Computed values

| Crystal | Space group | Case | Theory | Remark | Result |
|---|---|---|---|---|---|
| SrCa3Ru4P4 | I4mm | - | DFT-r2SCAN | - | density 4.601 g/cm³; mean distance to the nearest neighbour 2.590 Å; lattice constant a 5.656 Å; lattice constant c 16.61 Å; mean distance from Sr to its 8 nearest neighbours 3.273 Å; mean distance from Ca to its 8 nearest neighbours 3.125 Å |
| AlNb2GaSb2 | P-4m2 | - | DFT-HSE06 | - | density of states within about 0.2 eV of the Fermi level 0.402 states/eV per atom; shear modulus (Hill average) 85.97 GPa; Young's modulus (Hill average) 211.2 GPa; elastic constant C11 199.3 GPa; elastic constant C12 110.3 GPa; elastic constant C13 77.47 GPa |
| Au2Ag8InSb | C2/m | at 10 GPa | DFT-PBEsol | doubtful | density of states within about 0.4 eV of the Fermi level 0.231 states/eV per atom |
| RbCaH2F | P4/mmm | +1.6% uniaxial strain along [100] | r2SCAN+D4 | - | energy relative to the unstrained cell 0.776 meV/atom; uniaxial stress, positive in tension 0.853 GPa |
| Al3P2As | C222 | - | DFT-PBEsol | - | bulk modulus 82 GPa |
| LaMnGa | P4/nmm | - | TM | not the ground state; doubtful | formation energy -0.3 eV per atom |
| Zr4Te3Se5 | Cm | - | OFR2 | doubtful: it includes the strain energy of another functional's geometry | energy of mixing from ZrTe2 and ZrSe2 in the P-3m1 structure 9.516 meV/atom |
| CsK3H4O4 | P1 | - | DFT-PBEsol | - | transverse speed of sound in a polycrystal 1.950 km/s; elastic Debye temperature 266.1 K |
| Ta2ZrWC3 | R3m | - | DFT-r2SCAN | - | volume 13 Å³ per atom |
| CuIr3 | Cmmm | +2.4% uniaxial strain along [100] | DFT-PBEsol | - | volume 14 Å³ per atom |
| ScCu4Cd | F-43m | +2.4% biaxial strain in the (110) plane | DFT (LDA) | - | volume 14 Å³ per atom |
| In4AsSb3 | R3m | - | DFT-PBEsol | - | density of states within about 0.2 eV of the Fermi level 0.047 states/eV per atom |
| chalcopyrite CdSnAs2 | I-42d | +3% uniaxial strain along [110], other dimensions held | DFT-r2SCAN | - | mean distance to the nearest neighbour 2.649 Å; shortest distance from As to its first shell of neighbours 2.639 Å; longest distance from As to its first shell of neighbours 2.703 Å |
| Au4InSn3 | Pmm2 | on the lattice of Au4AgSn3 | DFT-HSE06 | - | calculated band gap 0.0 eV |
| ZnIn4N4S | R3m | -2% biaxial strain in the (0001) plane | DFT-r2SCAN | - | lattice constant a 3.505 Å; lattice constant c 44.74 Å; density 6.414 g/cm³; mean distance to the nearest neighbour 2.119 Å; shortest distance from N to its first shell of neighbours 1.936 Å; longest distance from N to its first shell of neighbours 2.186 Å |
| Pd3ZnO6 | Cmmm | - | DFT-r2SCAN | - | volume 11 Å³ per atom |
| Mg3Zn4S5Se2 | R3m | +3.6% shear strain between [0001] and [11-20] | DFT-HSE06 | - | calculated smallest direct gap 2.936 eV; energy relative to the unstrained cell 1.745 meV/atom; shear stress 0.703 GPa |
| scandium disilicide | Cmcm | - | DFT-PBEsol | - | formation energy -0.6 eV per atom |
| ordered Ta0.5Nb0.5Co3 | P4/mmm | - | DFT-r2SCAN | - | volume 12 Å³ per atom |
| HfReB2 | Amm2 | - | rev-vdW-DF2 | - | volume 11 Å³ per atom |
| InAl2PAs2 | I-4m2 | -3% uniaxial strain along [110] | PET-MAD-S 1.6 (machine-learned potential) | - | energy relative to the unstrained cell 4.397 meV/atom; uniaxial stress, positive in tension -1.893 GPa |
| C3Ge2Si | P3m1 | - | r2SCAN+rVV10 | - | formation energy 0.1 eV per atom |
| SrSnN2 | I-42d | - | RS-DDH | - | calculated smallest direct gap 2.326 eV |
| Sc2In2C | R-3m | - | DFT-r2SCAN | - | density 5.446 g/cm³; mean distance to the nearest neighbour 2.503 Å; lattice constant a 3.363 Å; lattice constant c 30.97 Å; mean distance from the C site to its 6 nearest neighbours 2.288 Å |